{"formula": "Ti2Nb3Ge3", "sg": "No. 193", "case": "substitutional Hf impurity at the Ti site, substitution level 1/8", "xc": "r²SCAN+SOC", "density of states within about 0.4 eV of the Fermi level [states/eV per atom]": 0.828}
{"formula": "FeCoNi4S8", "sg": "I-4m2", "xc": "DFT-LDA", "density of states within about 0.4 eV of the Fermi level [states/eV per atom]": 0.551}
{"formula": "CaZn", "sg": "No. 63", "case": "neutral Zn vacancy, calculated in a cell of 24 atoms", "xc": "r2SCAN meta-GGA", "density of states within about 0.4 eV of the Fermi level [states/eV per atom]": 0.734}
{"formula": "V2WSi3Ge3", "sg": "No. 5", "xc": "vdW-DF3-opt1", "density of states within about 0.4 eV of the Fermi level [states/eV per atom]": 0.438}